- NiAs-type PtBi (space group P6_3/mmc): r2SCAN formation energy -0.3 eV per atom
- Ge1 Hg2 O4 (space group Pnma): HSE06 complexity factor of the electrons in HSE06 1, electron mass in HSE06, in the lightest direction 0.18 mₑ, electron mass in HSE06, in the heaviest direction 0.27 mₑ, least vertical distance from the electrons' band to the next, near its edge, in HSE06 1.76 eV, assured complexity factor of the electrons in HSE06 1, assured density-of-states mass of the electrons in HSE06 0.22 mₑ
- Ag1 Rh1 Te4 (space group P2/m): r2SCAN+rVV10 formation energy -0.2 eV per atom
- Zr6C5H (space group C2/m), without spin polarization: r2SCAN density 6.42 g/cm³, cohesive energy 7.18 eV/atom, states at Fermi level 0.28 per eV per atom
- Bi1 Gd3 O3 (space group C2/m): r2SCAN density 8.80 g/cm³, energy above competing phases 7 meV/atom, cohesive energy 6.22 eV/atom
- Bi1 Cr1 Mg1 O5 (010) (space group P2_1/c): HSE06, as a correction to r2SCAN+rVV10 ionisation energy by HSE06 6.16 eV, electron affinity by HSE06 at the most stable face 4.24 eV
- D022 Pd3Tl: r2SCAN formation energy -0.2 eV per atom
- Cl2 O7 Sm2 Ta2 (space group C2/m): HSE06 (remark: 4f levels left out) calculated band gap 4.7 eV